Calculated properties

With r2SCAN, we obtain for a sulfur interstitial defect in HfNb5C6 [C2/m] a total magnetic moment of the cell with one extra S atom relative to the pristine cell of 0.00 Bohr magnetons.
With r2SCAN, we obtain for Ag2InGaO4 [P2/m] a theoretical direct gap E_g^dir of 0.86 eV.
Calculations on Y7In3O2 [I4/mmm] with r²SCAN+rVV10 yield a ρ_calc of 5.89 g/cm^3, an energy of cohesion of 5.11 eV atom⁻¹ and a Fermi-level density of states of 0.428 per eV per atom.
Calculations on MoAl2 [I4/mmm] with r2SCAN yield a cell volume per atom of 15.2 A^3/atom.
With r²SCAN+rVV10, we obtain for Sb4Te2S [R-3m] a formation energy of -0.12 eV atom⁻¹.
Calculations on Os2B3 [P63/mmc] with r2SCAN yield an electrical resistivity at 300 K of 9.8 μΩ-cm.
With r²SCAN+rVV10, we obtain for a (100)-oriented CuIn32As7P24 surface [Cmm2] an E_surf of 0.79 J m⁻².
With r2SCAN, we obtain for a (001)-oriented orthorhombic lanthanum rhodium oxide surface an E_surf of 1.54 J m⁻².